- Fr5AuBr4 in I4/mmm, tetragonal: GGA-PBEsol (remark: without LO-TO splitting) maximum zone-center phonon frequency (no LO-TO splitting) 85 1/cm
- FePtNi in C2, monoclinic: EAM (force field) polycrystalline shear modulus in the Voigt-Reuss-Hill approximation 47.86 GPa, polycrystalline Young's modulus (Hill) 132.6 GPa, Poisson's ratio (Voigt–Reuss–Hill average) 0.385, vL (polycrystal) 4.227 km s⁻¹, polycrystalline transverse sound velocity 1.826 km s⁻¹, elastic Debye temperature θD 268.7 K
- YbPt2 in Fd-3m, neutral Pt vacancy, 24-atom cell, Yb-rich: revTPSS (remark: doubtful: it includes the strain energy of another functional's geometry) defect formation energy 1.22 eV
- Sc3InAl4N8 in Cm, monoclinic: DD-r²SCANH calculated largest gap near EF 2.612 eV, calculated energy gap between occupied and unoccupied states 2.612 eV
- Mo2RuCu (110) surface in P4mm, tetragonal, film thickness 4.5 Å: DFT-LDA WF 4.88 eV
- Zr2Co2Al in Immm: SevenNet-l3i5 (machine-learned potential) bulk modulus K 132 GPa
- V5Al in Cmmm, orthorhombic: GGA-PBEsol near-Fermi-level density of states (DOS, window half-width ≈ 0.4 eV) 1.073 states/eV per atom, polycrystalline shear modulus in the Voigt-Reuss-Hill approximation 63.82 GPa, polycrystalline Young's modulus (Hill) 171.1 GPa, Poisson's ratio (Voigt–Reuss–Hill average) 0.340, vL (polycrystal) 6.706 km s⁻¹, polycrystalline transverse sound velocity 3.299 km s⁻¹
- Mn2ZnO6 in P-31m, (10-10) surface, 12.4 Å film: GGA-PBEsol WF 6.99 eV